Computed values

monoclinic Sc<sub>2</sub>InGaN<sub>4</sub>(010) slab in P2<sub>1</sub>/m, d<sub>slab</sub> = 7.9 Å
functional: r2SCAN
ionization energy: 4.10 eV

rhombohedral VTaC<sub>2</sub> in R-3m, substitutional niobium impurity at the tantalum site, 1 out of 7
functional: AM05
remark: doubtful: it includes the strain energy of another functional's geometry
substitution energy: 0.33 eV

rhombohedral TiAl<sub>3</sub>O<sub>6</sub> in R3
functional: SevenNet-0 (machine-learned potential)
E<sub>form</sub>: -2.95 eV/atom

rutile WO<sub>2</sub>(100) slab in P4<sub>2</sub>/mnm, d<sub>slab</sub> = 5.0 Å
functional: WC
γ<sub>surf</sub>: 2.09 J/m2

trigonal SrGaGeH in P3m1
functional: revPBE+D3(BJ)
volume per atom: 18.6 A^3/atom

ZrMoIr2Si2 in Pmc21, (010) surface, 21.7 Å film
functional: PBEsol
calculated E<sub>gap</sub>: 0.00 eV

hexagonal AgCu<sub>2</sub>Sn in P-6m2
functional: PBEsol
average DOS within approximately ±0.4 eV of the Fermi level: 0.415 states/eV per atom

trigonal Hf<sub>2</sub>ZrC<sub>3</sub> in P-3m1, substitutional tungsten impurity at the zirconium site, 1 out of 4
functional: LDA
remark: doubtful: it includes the strain energy of another functional's geometry
substitution energy: 1.49 eV

tetragonal PtCu(110) slab in P4mm, d<sub>slab</sub> = 5.8 Å
functional: PBE
remark: doubtful: it includes the strain energy of another functional's geometry
γ<sub>surf</sub>: 1.76 J/m2

trigonal TlGaSeTe in P3m1, 2D sheet, layer count 1
functional: HSE06
calculated smallest direct gap: 2.003 eV

hexagonal Au<sub>2</sub>InGa<sub>2</sub>(0001) slab in P6<sub>3</sub>/mmc, d<sub>slab</sub> = 19.3 Å
functional: PBEsol
average DOS within approximately ±0.2 eV of the Fermi level: 0.377 states/eV per atom

cubic Si<sub>7</sub>Ge in P-43m, substitutional antimony impurity at the germanium site, 1 out of 4
functional: TPSS
calculated largest gap near E<sub>F</sub>: 0.289 eV
calculated gap between the highest occupied and lowest unoccupied levels: 0.000 eV

monoclinic CaY<sub>2</sub>Te<sub>3</sub>Se in Pm
functional: revPBE
remark: doubtful: it includes the strain energy of another functional's geometry
E<sub>form</sub>: -1.57 eV/atom

orthorhombic TaFeP(010) slab in Pnma, d<sub>slab</sub> = 3.5 Å
functional: LDA
remark: doubtful
WF: 4.83 eV

trigonal TaNb<sub>2</sub>V<sub>2</sub>N<sub>5</sub> in P3m1
functional: PET-MAD-S 1.6 (machine-learned potential)
E<sub>form</sub>: -1.33 eV/atom

trigonal Ag<sub>2</sub>F(10-10) slab in P-3m1, d<sub>slab</sub> = 10.0 Å
functional: LDA
average DOS within approximately ±0.2 eV of the Fermi level: 0.109 states/eV per atom

tetragonal Fe<sub>3</sub>Co<sub>2</sub>Ni<sub>3</sub> in P-4m2
functional: SevenNet-l3i5 (machine-learned potential)
B<sub>0</sub>: 200 GPa

fluorite-type CoSi2 in Fm-3m, (111) surface, 12.3 Å film
functional: r2SCAN
average DOS within approximately ±0.2 eV of the Fermi level: 0.494 states/eV per atom

Te4S5 in P1
functional: PBEsol
Voigt–Reuss–Hill shear modulus: 11.15 GPa
Hill-averaged Young's modulus: 28.35 GPa
Voigt-Reuss-Hill Poisson ratio ν<sub>VRH</sub>: 0.272

millerite (NiS) in R3m, (11-20) surface, d<sub>slab</sub> = 4.7 Å
functional: PBEsol
average nearest-neighbor distance: 2.186 Å
slab thickness between the outermost nuclei: 3.312 Å
shortest interatomic distance: 2.184 Å

trigonal InGa<sub>3</sub>TeSe<sub>3</sub> in P3m1
functional: r²SCAN+D3(BJ)
E<sub>form</sub>: -0.56 eV/atom

tetragonal HfTi<sub>2</sub>N<sub>3</sub>(110) slab in I4/mmm, d<sub>slab</sub> = 4.3 Å
functional: AM05
WF: 2.02 eV

Ru2CoNi in Pmmm, (110) surface, 6.3 Å film
functional: PBEsol
average nearest-neighbor distance: 2.501 Å
slab thickness between the outermost nuclei: 4.100 Å
shortest interatomic distance: 2.466 Å

orthorhombic PbTiO<sub>3</sub> in Cmm2, substitutional nitrogen impurity at the oxygen site (2-fold site), (110)-oriented, in-plane biaxial strain of +1%, 1 of 18 sites doped
functional: PBE+U
total magnetic moment per cell: 1 μ_B
largest local magnetic moment (spin contribution): 0.671 μ_B